{"formula": "Sr3ScTi2O9", "sg": "P-3m1", "case": "Zr substituting for Sr (site 2 of 2), 1 of 6 replaced", "xc": "HSE06 hybrid DFT", "substitution energy [eV]": -3.93}
{"formula": "MgCu2Zn10", "sg": "P-1", "case": "Au substituting for Cu (site 2 of 2), 1 of 4 replaced", "xc": "HSE06 hybrid DFT", "substitution energy [eV]": -0.27}